| Compound | Space group | Case | Functional | Remark | Transition level above valence band (+1/-1) [eV] | Transition level below conduction band (+1/-1) [eV] |
|---|---|---|---|---|---|---|
| orthorhombic Sr2Sn | #62 | H interstitial defect (H_{i}) | r²SCAN with HSE06 band edges | further charges may be stable | 0.05 | 0.54 |